Calculated properties

Calculations on ordered Cd<sub>0.5</sub>Zn<sub>0.5</sub>O (space group P3m1) (+2% biaxial strain in the (0001) plane) with GW (G0W0@PBE) yield a calculated band gap of 0.6 eV.